Simulation summary

We ran r²SCAN on GdCd3 (space group P63/mmc) and found that its magnetization M is 1.88 μB/atom.
When BaMnIn3 (space group Pm-3m) is calculated with PBEsol, the magnetization M is 0.29 μB/atom.